PET-OMat-S (machine-learned potential) run on Hg1 Se2 Zn1 in R3m, +2% biaxial strain parallel to (0001), zero out-of-plane strain finished: min. optical phonon freq. at Γ (imag. as negative) = 34.20 cm⁻¹
DFT-PBE run on In1 N4 Sc2 Y1 in P2/m, [001] axis strained uniaxially by +0.5% finished: min. optical phonon freq. at Γ (imag. as negative) = 108.8 cm⁻¹
DFT (r2SCAN) run on As2 B1 In1 in P-4m2, under biaxial strain of +4.5% in the (001) plane finished: min. optical phonon freq. at Γ (imag. as negative) = 89.13 cm⁻¹
MACE-MPA-0 (machine-learned potential) run on Mo1 Ru6 Ti1 in P-6m2 finished: min. optical phonon freq. at Γ (imag. as negative) = 92.33 cm⁻¹
PET-MAD-S 1.6 (machine-learned potential) run on C3 Sn5 in P-43m finished: min. optical phonon freq. at Γ (imag. as negative) = 76.33 cm⁻¹
DFT (r2SCAN) run on Ca1 Cd1 I1 Sb1 in Pmm2, at 1 GPa finished: min. optical phonon freq. at Γ (imag. as negative) = 19.27 cm⁻¹
bond-order (force field) run on Cd3 Se2 Te1 in Cmc21, [100] axis strained uniaxially by -1.2% finished: min. optical phonon freq. at Γ (imag. as negative) = 50.62 cm⁻¹
SevenNet-0 (machine-learned potential) run on Nb1 O6 Pb2 Sn1 in P4/mmm finished: min. optical phonon freq. at Γ (imag. as negative) = -100.1 cm⁻¹